Calculated properties

1. Al(CH3)3Br(ads) → Al(CH3)2Br(ads) + CH3(ads) on Mo(110): harmonic transition-state theory on rev-vdW-DF2 (remark: this method missed its lab check on barriers; an adsorbate has partly split; a pose with a barely broken bond is lower; the path may rise further; only an estimate, as no saddle converged; a reactant or product has no intact minimum; further bonds break past the saddle) base-10 logarithm of the forward reaction rate constant in s⁻¹ at 200 °C 10.3, base-10 logarithm of the forward reaction rate constant in s⁻¹ at 300 °C 10.5, base-10 logarithm of the forward reaction rate constant in s⁻¹ at 400 °C 10.7
2. decomposition of surface-bound CH2CCHC to surface-bound CHCCHC and hydrogen adatom on Ru(10-11): harmonic transition-state theory on optB88-vdW//rev-vdW-DF2 (remark: the same calculation in rev-vdW-DF2 missed its lab check on barriers) base-10 logarithm of the forward reaction rate constant in s⁻¹ at 200 °C 9.9, base-10 logarithm of the forward reaction rate constant in s⁻¹ at 300 °C 10.5, base-10 logarithm of the forward reaction rate constant in s⁻¹ at 400 °C 10.9, log10 of the backward rate constant in site⁻¹ s⁻¹ at 300 °C and unit coverages 7.1